1. amorphous InGaO_x (In/Ga = 3/1), O atom (bonded to 4 In; 3.57 Å from the defect) at interstitial H (charge -1; as a hydroxyl; nearest metals In at 2.4 Å, In at 2.6 Å, In at 2.8 Å, In at 2.8 Å and In at 3.5 Å): r2SCAN (remark: such values missed their lab check; a learned potential made the glass; it may ionize in a larger cell; metals trap two of the electrons, and in HSE06 such forms are almost never as stable as charge +1; includes a lasting rearrangement of the glass) quadrupole coupling C_Q of ¹⁷O -2.02 MHz, field-gradient asymmetry η 0.38
2. amorphous InZnO_x (In/Zn = 2/1), O atom (bonded to 3 In and 1 Zn at 2.11 to 2.16 Å), melt-quench model no. 3, without defects: HSE06 on r²SCAN geometries (remark: such values missed their lab check; a learned potential made the glass) quadrupole coupling C_Q of ¹⁷O -2.41 MHz
3. a-InGaZnO (In:Ga:Zn = 3:2:1), O atom (bonded to 2 In and 1 Ga; 3.14 Å from the defect) at interstitial H (charge -1; as a hydroxyl; nearest metals Ga at 2.6 Å, In at 2.7 Å, In at 2.8 Å, In at 3.0 Å and In at 3.4 Å): HSE06 on r²SCAN geometries (remark: such values missed their lab check; a learned potential made the glass; it may ionize in a larger cell; metals trap two of the electrons, and in HSE06 such forms are almost never as stable as charge +1) quadrupole coupling C_Q of ¹⁷O 6.36 MHz
4. a-InGaZnO (In:Ga:Zn = 1:2:1), O atom (bonded to 2 In, 1 Ga and 1 Zn; 2.97 Å from the defect) at interstitial H (charge -1; as a hydroxyl; nearest metals Ga at 2.5 Å, In at 2.7 Å, In at 3.0 Å, Ga at 3.1 Å and Zn at 3.1 Å): r2SCAN (remark: such values missed their lab check; a learned potential made the glass; it may ionize in a larger cell; metals trap two of the electrons, and in HSE06 such forms are almost never as stable as charge +1) quadrupole coupling C_Q of ¹⁷O 2.58 MHz, field-gradient asymmetry η 0.22
5. a-InGaZnO (In:Ga:Zn = 5:1:6), O atom (bonded to 1 In and 2 Zn; to 2 In and 2 Zn without the defect; 3.49 Å from the defect) at an O vacancy with one H 3.2 Å away (charge -1; as H on metal; the missing O was bonded to 1 In, 1 Ga and 1 Zn; the metals nearest to the vacant site are In at 1.7 Å, In at 2.0 Å, In at 2.3 Å, Zn at 2.3 Å and Zn at 3.7 Å): r2SCAN (remark: such values missed their lab check; a learned potential made the glass; the structure isn't a minimum in HSE06; metals trap two of the electrons, and in HSE06 such forms are almost never as stable as charge +1) quadrupole coupling C_Q of ¹⁷O 2.78 MHz, field-gradient asymmetry η 0.40
6. a-InGaZnO (In:Ga:Zn = 2:3:1), O atom (bonded to 2 In and 1 Ga; 2.44 Å from the defect) at interstitial H (charge +1; as a hydroxyl; nearest metals Ga at 2.4 Å, Ga at 2.5 Å, Ga at 3.2 Å, Ga at 3.2 Å and In at 3.5 Å): r2SCAN (remark: such values missed their lab check; a learned potential made the glass; includes a lasting rearrangement of the glass) quadrupole coupling C_Q of ¹⁷O 6.62 MHz, field-gradient asymmetry η 0.43
7. amorphous In-Ga-Zn oxide (In:Ga:Zn = 4:1:1), O atom (bonded to 2 In, 1 Ga and 1 Zn; 3.64 Å from the defect) at an O vacancy holding one H (charge +1; as H on metal; the missing O was bonded to 2 In and 1 Ga; nearest metals Ga at 1.7 Å, In at 2.4 Å, In at 2.6 Å, In at 3.3 Å and In at 3.6 Å): r2SCAN (remark: such values missed their lab check; a learned potential made the glass) quadrupole coupling C_Q of ¹⁷O -1.89 MHz, field-gradient asymmetry η 0.60
8. amorphous GaZnO_x (Ga/Zn = 2/1), O atom (bonded to 2 Ga and 1 Zn; 3.05 Å from the defect) at an O vacancy (charge +2; the missing O was bonded to 2 Ga and 1 Zn; nearest metals Ga at 2.3 Å, Ga at 2.5 Å, Ga at 2.6 Å, Zn at 3.1 Å and Ga at 3.4 Å): HSE06 on r²SCAN geometries (remark: such values missed their lab check; a learned potential made the glass) quadrupole coupling C_Q of ¹⁷O 6.52 MHz
9. amorphous InZnO_x (In/Zn = 1/3), O atom (bonded to 2 In and 1 Zn at 1.90 to 2.12 Å), melt-quench model no. 5, without defects: HSE06 on r²SCAN geometries (remark: such values missed their lab check; a learned potential made the glass) quadrupole coupling C_Q of ¹⁷O -3.14 MHz
10. InGaZnO4 (amorphous, quench rate = 270 K/ps), O atom (bonded to 1 In and 2 Ga; 3.37 Å from the defect) at interstitial H (charge +1; as a hydroxyl; nearest metals Zn at 2.3 Å, Zn at 2.6 Å, In at 2.7 Å, Ga at 2.7 Å and Zn at 2.7 Å): HSE06 on r²SCAN geometries (remark: such values missed their lab check; a learned potential made the glass) quadrupole coupling C_Q of ¹⁷O 4.11 MHz
11. amorphous InGaO_x (In/Ga = 1/5), O atom (neighbours Ga at 1.89 Å (which has 5 O), Ga at 1.91 Å (4 O), In at 2.20 Å (5 O); 2.2 Å from the defect) at an O vacancy holding one H (charge +1; as H on metal; the missing O was bonded to 3 Ga; nearest metals Ga at 1.9 Å, Ga at 2.1 Å, Ga at 2.4 Å, Ga at 3.4 Å and Ga at 3.6 Å): HSE06 on r²SCAN geometries (remark: such values missed their lab check; a learned potential made the glass; includes a lasting rearrangement of the glass) quadrupole coupling C_Q of ¹⁷O 5.82 MHz, field-gradient asymmetry η 0.48
12. amorphous InGaO_x (In/Ga = 1/2), O atom (bonded to 3 Ga; 3.87 Å from the defect) at interstitial H (charge +1; as a hydroxyl; nearest metals Ga at 2.3 Å, Ga at 2.4 Å, In at 2.8 Å, Ga at 3.0 Å and Ga at 3.0 Å): LAK on r²SCAN geometries (remark: such values missed their lab check; a learned potential made the glass) quadrupole coupling C_Q of ¹⁷O 5.91 MHz
13. a-InGaZnO (In:Ga:Zn = 3:1:2), O atom (bonded to 3 In and 1 Zn; 3.85 Å from the defect) at an O vacancy holding one H (charge -1; as H on metal; the missing O was bonded to 3 In and 1 Ga; nearest metals In at 2.0 Å, Ga at 2.1 Å, In at 2.2 Å, In at 2.2 Å and Zn at 3.3 Å): LAK on r²SCAN geometries (remark: such values missed their lab check; a learned potential made the glass; it may ionize in a larger cell; metals trap two of the electrons, and in HSE06 such forms are almost never as stable as charge +1) quadrupole coupling C_Q of ¹⁷O 3.15 MHz
14. amorphous GaZnO_x (Ga/Zn = 1/5), O atom (bonded to 1 Ga and 3 Zn at 1.91 to 2.14 Å), melt-quench model no. 7, without defects: HSE06 on r²SCAN geometries (remark: such values missed their lab check; a learned potential made the glass) quadrupole coupling C_Q of ¹⁷O -2.66 MHz
15. amorphous In-Ga-Zn oxide (In:Ga:Zn = 1:1:2), O atom (bonded to 1 In and 2 Zn at 1.89 to 2.13 Å), defect-free, quenched sample 8: HSE06 on r²SCAN geometries (remark: such values missed their lab check; a learned potential made the glass) quadrupole coupling C_Q of ¹⁷O -2.95 MHz
16. amorphous Ga-Zn oxide (Ga:Zn = 1:1), O atom (bonded to 1 Ga and 3 Zn; 3.86 Å from the defect) at an O vacancy holding one H (charge -1; as H on metal; the missing O was bonded to 2 Ga and 2 Zn; nearest metals Ga at 1.1 Å, Ga at 1.7 Å, Zn at 2.3 Å, Zn at 2.4 Å and Zn at 3.5 Å): LAK on r²SCAN geometries (remark: such values missed their lab check; a learned potential made the glass; metals trap two of the electrons) quadrupole coupling C_Q of ¹⁷O 4.02 MHz
17. am-Ga2O3, O atom (bonded to 3 Ga at 1.84 to 1.94 Å) (the highest in coupling of 3 such), melt-quench model no. 7, without defects: HSE06 on r²SCAN geometries (remark: such values missed their lab check; a learned potential made the glass) quadrupole coupling C_Q of ¹⁷O 7.10 MHz
18. a-InGaZnO (In:Ga:Zn = 1:4:1), O atom (bonded to 1 Ga and 2 Zn; 1.92 Å from the defect) at interstitial H (charge +1; as a hydroxyl; nearest metals Ga at 2.4 Å, Zn at 2.5 Å, In at 2.6 Å, In at 2.8 Å and Zn at 3.4 Å): LAK on r²SCAN geometries (remark: such values missed their lab check; a learned potential made the glass) quadrupole coupling C_Q of ¹⁷O -2.63 MHz
19. amorphous InGaO_x (In/Ga = 1/1), O atom (bonded to 3 In and 1 Ga at 1.86 to 2.35 Å), melt-quench model no. 8, without defects: r2SCAN (remark: such values missed their lab check; a learned potential made the glass; the sign means little, as η is near 1) quadrupole coupling C_Q of ¹⁷O 2.02 MHz, field-gradient asymmetry η 0.93
20. amorphous In-Ga-Zn oxide (In:Ga:Zn = 3:1:1), O atom (bonded to 3 In; 3.35 Å from the defect) at an O vacancy holding two H (charge +2; as one H on metal and a hydroxyl; the missing O was bonded to 3 In and 1 Zn; nearest metals In at 2.1 Å, In at 2.2 Å, Zn at 2.7 Å, In at 2.7 Å and Zn at 2.9 Å): LAK on r²SCAN geometries (remark: such values missed their lab check; a learned potential made the glass) quadrupole coupling C_Q of ¹⁷O 4.64 MHz
21. amorphous GaZnO_x (Ga/Zn = 5/1), O atom (bonded to 2 Ga and 1 Zn at 1.84 to 1.99 Å), melt-quench model no. 7, without defects: HSE06 on r²SCAN geometries (remark: such values missed their lab check; a learned potential made the glass) quadrupole coupling C_Q of ¹⁷O 5.19 MHz
22. amorphous InZnO_x (In/Zn = 5/1), O atom (bonded to 4 In at 2.16 to 2.45 Å), melt-quench model no. 3, without defects: r2SCAN (remark: such values missed their lab check; a learned potential made the glass) quadrupole coupling C_Q of ¹⁷O 3.34 MHz, field-gradient asymmetry η 0.59
23. amorphous In-Ga-Zn oxide (In:Ga:Zn = 2:1:1), O atom (bonded to 3 In and 1 Zn; 2.39 Å from the defect) at an O vacancy (charge 0; the missing O was bonded to 3 In and 1 Zn; nearest metals Zn at 1.5 Å, In at 2.1 Å, In at 2.1 Å, In at 2.6 Å and In at 3.5 Å): r2SCAN (remark: such values missed their lab check; a learned potential made the glass; it may ionize in a larger cell; the sign means little, as η is near 1) quadrupole coupling C_Q of ¹⁷O -3.62 MHz, field-gradient asymmetry η 0.94
24. a-InGaZnO (In:Ga:Zn = 2:1:2), O atom (bonded to 2 In, 1 Ga and 1 Zn; 3.95 Å from the defect) at an O vacancy (charge +2; the missing O was bonded to 1 In, 1 Ga and 1 Zn; nearest metals Zn at 2.7 Å, Zn at 2.7 Å, Ga at 2.8 Å, In at 3.1 Å and Ga at 3.6 Å): r2SCAN (remark: such values missed their lab check; a learned potential made the glass; includes a lasting rearrangement of the glass) quadrupole coupling C_Q of ¹⁷O -2.09 MHz, field-gradient asymmetry η 0.83
25. amorphous In-Zn oxide (In:Zn = 1:2), O atom (bonded to 1 In and 3 Zn; 2.93 Å from the defect) at an O vacancy holding one H (charge +1; as H on metal; the missing O was bonded to 2 In and 2 Zn; nearest metals Zn at 1.9 Å, In at 2.1 Å, In at 2.2 Å, Zn at 2.7 Å and Zn at 3.4 Å): HSE06 on r²SCAN geometries (remark: such values missed their lab check; a learned potential made the glass; includes a lasting rearrangement of the glass) quadrupole coupling C_Q of ¹⁷O -2.24 MHz
26. amorphous InZnO_x (In/Zn = 1/5), O atom (bonded to 1 In and 3 Zn at 1.97 to 2.13 Å) (the higher in coupling of 2 such), melt-quench model no. 6, without defects: r2SCAN (remark: such values missed their lab check; a learned potential made the glass) quadrupole coupling C_Q of ¹⁷O 2.27 MHz, field-gradient asymmetry η 0.44
27. amorphous InGaO_x (In/Ga = 2/1), O atom (bonded to 3 In and 1 Ga at 2.01 to 2.37 Å), melt-quench model no. 4, without defects: r2SCAN (remark: such values missed their lab check; a learned potential made the glass) quadrupole coupling C_Q of ¹⁷O 1.99 MHz, field-gradient asymmetry η 0.65
28. amorphous In-Ga-Zn oxide (In:Ga:Zn = 10:1:1), O atom (bonded to 3 In and 1 Zn; 3.85 Å from the defect) at an O vacancy holding one H (charge -1; as H on metal; the missing O was bonded to 4 In; nearest metals In at 2.0 Å, In at 2.0 Å, In at 2.5 Å, In at 2.5 Å and Zn at 3.4 Å): HSE06 on r²SCAN geometries (remark: such values missed their lab check; a learned potential made the glass; it may ionize in a larger cell; metals trap two of the electrons, and in HSE06 such forms are almost never as stable as charge +1) quadrupole coupling C_Q of ¹⁷O 2.43 MHz
29. a-InGaZnO (In:Ga:Zn = 1:3:6), O atom (bonded to 1 Ga and 3 Zn; 3.26 Å from the defect) at interstitial H (charge -1; as H on metal; nearest metals In at 1.8 Å, Zn at 1.9 Å, Zn at 2.5 Å, Zn at 3.0 Å and Zn at 3.0 Å): r2SCAN (remark: such values missed their lab check; a learned potential made the glass; usually not the lowest form at this charge) quadrupole coupling C_Q of ¹⁷O -1.86 MHz, field-gradient asymmetry η 0.42
30. a-InGaZnO (In:Ga:Zn = 2:1:3), O atom (bonded to 4 Zn; 3.69 Å from the defect) at interstitial H (charge -1; as a hydroxyl; nearest metals Zn at 2.5 Å, Zn at 2.6 Å, Zn at 2.6 Å, Ga at 2.7 Å and In at 2.7 Å): LAK on r²SCAN geometries (remark: such values missed their lab check; a learned potential made the glass; it may ionize in a larger cell; metals trap two of the electrons, and in HSE06 such forms are almost never as stable as charge +1) quadrupole coupling C_Q of ¹⁷O -2.07 MHz
31. amorphous GaZnO_x (Ga/Zn = 1/2), O atom (bonded to 2 Ga and 1 Zn; 2.82 Å from the defect) at an O vacancy holding two H (charge +2; as one H on metal and a hydroxyl; the missing O was bonded to 1 Ga and 3 Zn; nearest metals Zn at 1.7 Å, Zn at 2.0 Å, Zn at 2.9 Å, Ga at 3.0 Å and Zn at 3.1 Å): HSE06 on r²SCAN geometries (remark: such values missed their lab check; a learned potential made the glass; includes a lasting rearrangement of the glass) quadrupole coupling C_Q of ¹⁷O 5.35 MHz
32. amorphous InZnO_x (In/Zn = 1/1), O atom (bonded to 1 In and 2 Zn at 1.87 to 2.11 Å), melt-quench model no. 5, without defects: r2SCAN (remark: such values missed their lab check; a learned potential made the glass) quadrupole coupling C_Q of ¹⁷O 5.14 MHz, field-gradient asymmetry η 0.56